Simulation summary

rMS-RPBEl gives AuBiAs in P3m1 a theoretical band-gap energy of 0.00 eV.